First-principles data

cleavage of Si$_{3}$H$_{8}$* into SiH$_{3}$SiH$_{2}$SiH$_{2}$* and H* on CsCl-structured RuSi(110) with Ru/Si termination and 12.3 preadsorbed O per nm², surface cell area 0.97 nm² by rev-vdW-DF2 (remark: the layer has a lower arrangement that the search missed; the surface itself rearranges; counts from the reactant's rearranged layer; the search may have missed a lower arrangement of the layer; may include a further rebuilding of the surface) => length of the breaking Si-H bond in the transition state 1.69 angstrom, modulus of the imaginary harmonic frequency of the transition structure on a rigid slab 150 1/cm, net QTAIM charge on the adsorbate in the transition state 0.17 e, ΔE$_{ZPE}$‡ for the forward reaction -0.02 eV
surface reaction O$_{3}$(ads) → O$_{2}$(ads) + O(ads) on Cp-covered Rh(211) (1.7 Cp nm⁻²), surface cell area 1.78 nm² by optB88-vdW//rev-vdW-DF2 (remark: the same calculation in rev-vdW-DF2 missed its lab check on clean surfaces' barriers; it may split as it lands; the search may have missed a lower arrangement of the layer; no saddle was found on the path) => maximum energy along the proposed path relative to the separately adsorbed products 2.88 eV